* C (Fd-3m), Be on C's site, charge -1, spin 1/2, about C3v symmetry, nucleus: C with 3 C at 1.50 Å and 1 Be at 1.79 Å, with the most spin: r²SCAN on HSE06 geometries (remark: in a test radical the isotropic part was over 25% off the all-electron value) isotropic ¹³C hyperfine coupling a 122 MHz, axial ¹³C hyperfine coupling b (A∥ = a + 2b) 48.6 MHz
* 4H-SiC, Al_Si–Cl_C pair, 4H polytype, charge -1, spin 1/2, on the hexagonal site of C and the quasi-cubic site of Si, about C1 symmetry, nucleus: C with 4 Si at 1.84 to 1.90 Å, 1.84 Å from the atom with the most spin: HSE06 isotropic ¹³C hyperfine coupling a 33.5 MHz, axial ¹³C hyperfine coupling b (A∥ = a + 2b) 1.87 MHz, net spin on the atom (in its Voronoi cell) 0.031 electrons, net s spin on the atom (in its PAW sphere) 0.004 electrons, net p spin on the atom (in its PAW sphere) 0.005 electrons